First-principles data

At the DFT-PBEsol level, Ni3CuO [Pm-3m, #221] shows a density of states within about 0.4 eV of the Fermi level of 1.076 states/eV per atom.